Simulation summary

LDA predicts that a freestanding sheet of GaTe (ε_biax = +1.5% in plane) has a calculated E_gap of 1.42 eV.

PBE predicts that GeBiSbTe4 [I-4m2, No. 119] has an atomic volume of 33.5 A^3/atom.

r2SCAN predicts that Cs2MnSnTe4 [Fddd, No. 70] (uniaxial strain ∥ [010]: +3.6%) has an effective mass of electrons of 0.31 m_e.

PBE predicts that TeMoO6 [P4mm, No. 99] has a single-crystal elastic constant C44 of 61.13 GPa, a VRH Poisson's ratio of 0.237, a longitudinal wave velocity of the polycrystalline aggregate of 7.966 km/s, a polycrystalline shear wave velocity of 4.677 km/s and a Debye temperature from elastic wave velocities of 640.2 K.

PBEsol predicts that FeCoO2 [P-3m1, No. 164] has a density of states N(E) averaged over approximately EF ± 0.4 eV of 1.057 states/eV per atom, a spin polarization ratio near the Fermi energy of -69.03 %, a maximum site-projected spin moment of 3.621 Bohr magnetons and an energy difference ΔE with respect to the P3m1 ordered configuration of 4.861 meV/atom.

PET-MAD-S 1.6 (machine-learned potential) gives In2AlAs2Sb [Imm2] a ΔHf of -0.35 eV/atom.

HSE06@PBE gives a freestanding sheet of PbSnCl4 (uniaxial Δa/a0 = +1%, with a the shortest lattice vector) (remark: doubtful: the step to a band edge, which was taken from another method's bands, may not hold here) a calculated E_gap of 3.32 eV.

r2SCAN predicts that SrMgCr4O8 [Imm2, No. 44] has a net magnetic moment μ of 0.86 μ_B/atom.

PET-MAD-S 1.6+D3(BJ) (machine-learned potential) gives NaCuSe [P4/nmm, No. 129] (biaxial ε∥ = +2.4%, (110) plane) a strain energy Es of 4.873 meV/atom and an average of the two in-plane principal stresses (tension taken as positive) of 1.679 GPa.

PBE predicts that La2LuAl3O9 [Cmmm, No. 65] has a mh* (harmonic average over directions) of 0.870 m_e.

PET-MAD-S 1.6 (machine-learned potential) predicts that InGaSb2 [Cm] has a ΔHf of -0.22 eV/atom.

HSE06 gives a freestanding sheet of HfSe2 a calculated E_gap of 1.33 eV.

HSE06@PBE predicts that NaBiZr2O6 [P4mm, No. 99] has a calculated E_gap of 4.40 eV.

PET-OMat-S (machine-learned potential) predicts that InGa2P3 [P63mc, No. 186] has an atomic volume of 22.7 A^3/atom.

PBEsol predicts that Pt2Pd3Ge2Si3 [P3m1, No. 156] (external pressure of 10 GPa) has an atomic volume of 15.5 A^3/atom.

PBE0 predicts that rutile TiO2 [P42/mnm, No. 136] (under biaxial strain of +2.25% in the (001) plane, other dimensions fixed) has a calculated E_gap of 4.02 eV. In experiments on unstrained TiO2 (rutile, P42/mnm), the band gap is 3.1 eV (bulk).

HSE06@PBE gives YLuAl2O6 [P-3m1, No. 164] a calculated E_gap of 5.28 eV.

PET-OMat-S (machine-learned potential) predicts that Fe2Pt3Ni3 [P4mm, No. 99] (biaxial ε∥ = -2%, (001) plane) has an atomic volume of 12.6 A^3/atom.

SevenNet-0 (machine-learned potential) gives Sn2PbSi [R3m] (remark: doubtful: it relaxed to a cell whose proportions differ from the given one's by over 8%) a B0 of 38 GPa.

PBE0@PBE predicts that B3PAs2 [Imm2, No. 44] has a calculated E_gap of 2.48 eV.

PBE predicts that TiW2NbSi4 [Pmm2, No. 25] (uniaxial strain ∥ [100]: +2.4%) has a calculated E_gap of 0.00 eV.

LDA predicts that SiSn [Pmma] has an atomic volume of 26.4 A^3/atom.

revPBE+D3(BJ) gives cubic perovskite RbPbBr3 (fixed CsPbBr3 cell) a VRH Poisson's ratio of 0.300.

BLYP gives In5AlP6 [Cm] an atomic volume of 27.3 A^3/atom.